Calculated properties

monoclinic HfO2 (space group P2_1/c, No. 14), (Sc_Hf + F_O) complex, charge +1, spin 1/2, on the O site with 3 Hf at a mean 2.08 Å, about C1 symmetry, nucleus: Hf with 7 O at 2.04 to 2.23 Å, 2.17 Å from the atom with the most spin by HSE06 (remark: the isotropic part lacks core polarization) -> smallest-magnitude principal value of the ¹⁷⁷Hf hyperfine tensor -16.3 MHz, ¹⁷⁷Hf HFC principal value Aii (second largest in magnitude) -17.1 MHz, principal component of A(¹⁷⁷Hf) with the largest absolute value -19.2 MHz